DFT results

| Crystal | Symmetry | Theory | Result |
|---|---|---|---|
| trigonal Al1 Ca1 H1 Si1 | P3m1, trigonal | PBEsol | elastic constant C44 41.62 GPa; Poisson's ratio (Hill average) 0.207; longitudinal speed of sound in a polycrystal 6.832 km/s; transverse speed of sound in a polycrystal 4.153 km/s; elastic Debye temperature 534.2 K |
| ScInN2 | R-3m | PBEsol | bulk modulus 196 GPa |